Calculations on cobalt monoxide in C2/m, #12 with r2SCAN linear response yield a molecular-field Néel point from a linear-response calculation of 504 K.
Calculations on vanadia in P4/nmm, #129 with r2SCAN+rVV10 yield a mass per unit volume of 3.44 g/cm^3 and an atomisation energy per atom of 5.95 eV atom⁻¹. In the lab, V2O5 (Pmmn) shows a cohesive energy of 5.56 eV per atom. In the lab, V2O5 (rhombic, Pmmn) shows a density of 3.357 g/cm³ (291 K).